Simulation summary

Crystal	Space group	System	Functional	Calculated VBM–CBM gap [eV]
B2NP	Pmn21	-	HSEsol	0.92
ordered In0.25Ga0.75P	P3m1	-	DFT-HSE06	1.72
ordered Cd0.8Hg0.2Se0.2Te0.8	R3m	-	HSE12s	0.84
Y2Ir2Cu	Immm	-	N12	0.00
CsRbSrS2O8	R3m	constrained to the CsRbSrSe2O8 lattice	DFT-HSE06	7.10
Ti2Cu3	C2/m	-	DFT-HSE06	0.00
Ca3InO	Pm-3m	-	HSE12s	0.00
RbCsHg2As2	P-3m1	-	DFT-HSE06	0.00